AuIn [P4/nmm] / DFT-LDA / density of states within about 0.4 eV of the Fermi level: 0.307 states/eV per atom
PtNi3 [R-3m, rhombohedral] / r2SCAN+rVV10 / density of states within about 0.4 eV of the Fermi level: 1.122 states/eV per atom / spin polarisation near the Fermi level: -71.77 % / largest spin moment on one atom: 0.899 μB
TiFePt2 [Fmmm, orthorhombic] / r2SCAN meta-GGA / density of states within about 0.4 eV of the Fermi level: 0.530 states/eV per atom / spin polarisation near the Fermi level: -29.99 % / largest spin moment on one atom: 3.048 μB
Sr2Mg2PdPtSi4 [C222, orthorhombic] / DFT-LDA / density of states within about 0.4 eV of the Fermi level: 0.361 states/eV per atom
Ba4Ir2Pt2C3N [Fmmm, orthorhombic] / DFT (PBEsol) / density of states within about 0.4 eV of the Fermi level: 0.404 states/eV per atom / shear modulus (Hill average): 40.65 GPa / Young's modulus (Hill average): 107.3 GPa / Poisson's ratio (Hill average): 0.320 / longitudinal speed of sound in a polycrystal: 4.131 km/s / transverse speed of sound in a polycrystal: 2.124 km/s
9R-BaRuO3 [R-3m], -2.4% uniaxial strain along [11-20] / r2SCAN+SOC (remark: doubtful: the average over energy may be far from the value at the Fermi level itself, and can even change the other way) / density of states within about 0.4 eV of the Fermi level: 0.573 states/eV per atom
Nb11Cu [Immm, orthorhombic] / r2SCAN meta-GGA / density of states within about 0.4 eV of the Fermi level: 1.093 states/eV per atom
Sc6Bi2PS3 [C2/m, monoclinic] / OFR2 / density of states within about 0.4 eV of the Fermi level: 0.430 states/eV per atom